## CH3C* dissociation to CH2C* + H* on the (110) face of Al-terminated D0₂₃ (ZrAl3-type) ZrAl3
rev-vdW-DF2 results
remark: this method missed its lab check
activation barrier from the adsorbed reactant: 0.58 eV

## zinc blende BN, B-site vacancy next to S replacing N (V_B–S_N), charge -1, spin 1/2, about C3v symmetry, nucleus: B with 3 N at 1.54 to 1.57 Å and 1 S at 1.84 Å, 1.84 Å from the atom with the most spin, mean of 3 alike
DFT-HSE06 results
remark: in a test radical the isotropic part was over 25% off the all-electron value
principal ¹¹B hyperfine value (smallest in size): -0.40 MHz
principal ¹¹B hyperfine value (middle in size): -4.29 MHz
principal ¹¹B hyperfine value (largest in size): -4.71 MHz
core-polarization part of the isotropic ¹¹B hyperfine coupling: -0.16 MHz

## a-SiO2 with 4.1 OH/nm², etch step (*O)3Si(OH) + HF(g) + HF(g) → (*O)2SiF(OH) + *OH + HF(g) (HF breaking the Si-O back bond, with a second HF as the proton's relay), at a site where one Si atom starts bonded to O at 1.60, O at 1.63, O at 1.64, O at 1.64 Å, 1.45 nm² cell
ωB97M-V//r2SCAN+rVV10 with a CCSD(T) cluster correction results
remark: r2SCAN+rVV10 missed its lab check on barriers; one patch of a glass that a learned potential made; one site of one small amorphous model; the surface is metastable, as it has a lower form
activation barrier (from the adsorbed state): 1.46 eV

## gaseous NbF5(py), name: pentafluoro(pyridine)niobium
ωB97M-V//ωB97X-D3(BJ) results
remark: not checked against measurements
vertical ionization energy: 10.61 eV
adiabatic ionization energy: 10.20 eV
vertical electron affinity: 0.77 eV
adiabatic electron affinity: 1.37 eV
anion vertical detachment energy: 2.04 eV

## otherwise H-terminated Si(110), band of the bend of SiH bonded to Ge and two Si (2 modes per cell) at the reacting site before the step SiH2Cl* → SiH* + HCl(g) (at two bonded surface atoms (Ge-SiH2Cl and Ge-H)), 1.3 nm² cell
rev-vdW-DF2 results
remark: not checked against measurements
infrared intensity (per cell, field normal to the surface): 1.3 km/mol

## NO on Ru(0001) with 1.3 hfac nm⁻² preadsorbed, 1.59 nm² cell, hfac: hexafluoroacetylacetonate
rev-vdW-DF2 results
net Bader charge on the adsorbate: -0.65 e
work function change on adsorption: 0.15 eV
highest harmonic wavenumber of the adsorbate: 1398 cm-1

## bare monoclinic HfO2(001), C atom (in C3H7O; bonded to 3 H and C; one of 2 alike) of reacted iPrOH (split into C3H7O (on Hf) and H (on O)), coverage 0.95 per nm²
r2SCAN on r2SCAN+rVV10 geometries results
remark: the surface is metastable, as it has a lower form; other products may be lower
Bader charge of C (ground state): 0.01 e
Bader charge of C (with the core hole, counting its charge): -1.15 e
adsorbate's gain of Bader electrons with the core hole (which overstates the charge transfer): 0.12

## SrTiO3(001) (tetragonal, SrO-terminated), bare before adsorption of 14.9 HCl per nm², 1.21 nm² cell
r2SCAN+rVV10 results
remark: a lower structure may exist; a rebuilt layer, which a real surface needn't reach
highest occupied level of the slab's upper half (relative to vacuum): -7.58 eV
lowest unoccupied level of the slab's upper half (relative to vacuum): -5.28 eV

## a-InGaO (In:Ga = 3:1), nearest metal to an H on metal at interstitial H (charge -1)
HSE06 on r2SCAN geometries results
remark: such values missed their lab check; a learned potential made the glass; some sites include a lasting rearrangement of the glass; most sites probably have a lower form
size of the quadrupole coupling C_Q of ⁷¹Ga (mean over 8 sites where that is Ga): 20.5 MHz
size of the quadrupole coupling C_Q of ⁷¹Ga (lowest of 8 sites where that is Ga): 10.6 MHz
size of the quadrupole coupling C_Q of ⁷¹Ga (highest of 8 sites where that is Ga): 30.9 MHz
scatter (1σ) of the size of the quadrupole coupling C_Q of ⁷¹Ga (over 8 sites where that is Ga): 6.6 MHz
size of the quadrupole coupling C_Q of ⁷¹Ga (mean over the 4 sites where it's bonded to 3 O and 1 H): 23.4 MHz
size of the quadrupole coupling C_Q of ⁷¹Ga (mean over the 4 sites where it's bonded to 4 O and 1 H): 17.6 MHz

## Pt(CH2CHCH2)(CH2CHCH) dissociation into Pt(CH2CHCH2) and CH2CHCH on the Si-terminated (011) surface of PtSi (lattice axes b < a < c)
harmonic transition-state theory on optB88-vdW//rev-vdW-DF2 results
remark: the same calculation in rev-vdW-DF2 missed its lab check on barriers; the barrier may be far too high, as the path may not begin at the reactant's lowest pose
log10 of the forward rate constant in s⁻¹ (200 °C): 9.1
log10 of the forward rate constant in s⁻¹ (300 °C): 9.8
log10 of the forward rate constant in s⁻¹ (400 °C): 10.2
log10 of the backward rate constant in s⁻¹ (300 °C, per site at unit coverages): 6.7

## rutile TiO2 (#136), Ru replacing Ti (Ru_Ti), charge +2, spin 1, about C2 symmetry, nucleus: Ti with 6 O at 1.83 to 2.12 Å, 3.04 Å from the atom with the most spin, mean of 2 alike
DD-PBE0 on HSE06 geometries results
remark: hardly checked against measurements for such a metal
isotropic ⁴⁷Ti hyperfine coupling a: -5.30 MHz
axial ⁴⁷Ti hyperfine coupling b (A∥ = a + 2b): -0.80 MHz

## amorphous phase of In-Ga-Zn-O with 2:1:3 cation stoichiometry, O atom (neighbours Zn at 1.89 Å (which has 3 O), Zn at 1.93 Å (4 O), Zn at 2.06 Å (5 O), Zn at 2.14 Å (5 O); 2.22 Å from the defect) at an O vacancy with one H 3.5 Å away (charge 0; as H on metal; the missing O was bonded to 1 Ga and 3 Zn; the metals nearest to the vacant site are Zn at 1.6 Å, Zn at 2.0 Å, Zn at 2.0 Å, Zn at 2.2 Å and Zn at 3.2 Å)
DFT-r2SCAN results
remark: not checked against measurements; a learned potential made the glass; this form is never the stable one in HSE06
isotropic ¹⁷O hyperfine coupling: -28.6 MHz
principal ¹⁷O hyperfine value (smallest in size): -19.3 MHz
principal ¹⁷O hyperfine value (middle in size): -19.6 MHz
principal ¹⁷O hyperfine value (largest in size): -47.0 MHz